{"formula": "LiScNiSi", "sg": "F4̄3m, #216", "case": "biaxial ε_∥ = +2.4%, (001) plane", "xc": "DFT (PBEsol)", "strain energy E_s [meV per atom]": 9.643, "average of the two in-plane principal stresses (tension taken as positive) [GPa]": 4.913}
{"formula": "indium(I) sulfide", "sg": "R3̄m, #166", "xc": "DFT-LDA", "V/N [Å3/atom]": 23.4}
{"formula": "Mg₄Bi₂O", "sg": "I4/mmm, #139", "xc": "TASK", "calculated smallest direct gap [eV]": 2.079}
{"formula": "Ge₂Si", "sg": "I4₁/amd, #141", "xc": "hybrid DFT (HSE06)", "calculated E_g [eV]": 1.06}
{"formula": "InCu3O2", "sg": "P2", "xc": "MACE-MPA-0+D3(BJ) (machine-learned potential)", "remark": "doubtful: it relaxed to a cell whose proportions differ from the given one's by over 8%", "E_f [eV per atom]": -0.45}
{"formula": "TiNb₆Ga", "sg": "Amm2, #38", "xc": "DFT (PBEsol)", "intrinsic resistivity at 300 K [μΩ cm]": 52.1}
{"formula": "FePt₂Ni", "sg": "P4/mmm, #123", "case": "-0.75% uniaxial deformation along [001]", "xc": "HSEsol", "remark": "without LO-TO splitting", "highest optical phonon frequency at Γ [cm⁻¹]": 249}
{"formula": "HfTaNbAu", "sg": "F4̄3m, #216", "xc": "SevenNet-l3i5 (machine-learned potential)", "lowest Γ-point phonon frequency excluding acoustic modes (imaginary reported as negative) [cm⁻¹]": 48.01}
{"formula": "Ga₄Al₂N₄SbP", "sg": "Cm, #8", "case": "biaxial ε_∥ = +1.5%, (100) plane", "xc": "DFT (r2SCAN)", "longest N–neighbour distance in the first coordination sphere [Å]": 2.083, "strain perpendicular to the (100) plane [%]": -0.707}
{"formula": "RbGaTe₂", "sg": "I4/mcm, #140", "xc": "DFT (PBEsol)", "V/N [Å3/atom]": 33.0}
{"formula": "K₂PtAs₂", "sg": "Cmcm, #63", "xc": "DFT (PBEsol)", "remark": "doubtful: the gap is so narrow that the bands may be crossed or inverted", "calculated smallest direct gap [eV]": 0.033}
{"formula": "MgZrIrNi", "sg": "F4̄3m, #216", "xc": "hybrid DFT (HSE06)", "lowest Γ-point phonon frequency excluding acoustic modes (imaginary reported as negative) [cm⁻¹]": 135.4}
{"formula": "PbCd2S3", "sg": "Imm2", "xc": "DFT (r2SCAN)", "a [Å]": 4.223, "unit cell dimension b [Å]": 13.29, "c [Å]": 6.070, "calculated density [g/cm^3]": 5.148, "average nearest-neighbour interatomic distance [Å]": 2.587, "shortest bond length from S to its first coordination sphere [Å]": 2.534}
{"formula": "Ni2In-type dicobalt germanide", "xc": "SevenNet-l3i5 (machine-learned potential)", "lowest Γ-point phonon frequency excluding acoustic modes (imaginary reported as negative) [cm⁻¹]": -80.76}
{"formula": "Lu₃ScB₈", "sg": "P6/mmm, #191", "case": "biaxial ε_∥ = +2%, (112̄0) plane", "xc": "DFT (r2SCAN)", "c [Å]": 3.724, "calculated density [g/cm^3]": 8.078, "average nearest-neighbour interatomic distance [Å]": 2.103, "shortest bond length from B to its first coordination sphere [Å]": 1.829, "longest B–neighbour distance in the first coordination sphere [Å]": 1.928, "strain perpendicular to the (112̄0) plane [%]": -0.450}
{"formula": "B19 MoRh", "sg": "Pmma", "case": "+2.4% uniaxial strain along [010], other dimensions held", "xc": "WC", "remark": "doubtful", "strain energy E_s [meV per atom]": 13.84}